DFT results

crystal; system; theory; remark; thermodynamic threshold energy at 0 K [eV]
gas-phase dissociative ionization e⁻ + CoH(cod) → Co(cod)⁺ + H + 2 e⁻; cod: 1,5-cyclooctadiene; ωB97M-V//ωB97X-D3(BJ); "not checked against measurements; the double hybrid and the other functionals disagree; a ground state's spin is unsure"; 7.93
gas-phase dissociative ionization e⁻ + Cu(acac)(PMe3) → Cu(PMe3) + acac⁺ (rearranged) + 2 e⁻; acac: acetylacetonato; PBE0-D3(BJ)//ωB97X-D3(BJ); not checked against measurements; 12.61